The Mg_Cu-H_i pair in copper (No. 225) (108-site supercell, 4.01 Å apart, sharing 1 host neighbour, H beside 6 Cu) was studied in RPBE on rescaled r²SCAN geometries (remark: not checked against measurements), where its Eb (positive if bound) equals 0.002 eV. The O-P pair (interstitial O and P on Al's site) in Al (Fm-3m) (108-site supercell, 2.70 Å apart, sharing no host neighbours, O beside 3 Al) was studied in RPBE on rescaled r²SCAN geometries (remark: not checked against measurements; takes r2SCAN's k-mesh correction, which is too large for this functional), where its Eb (positive if bound) equals -0.170 eV.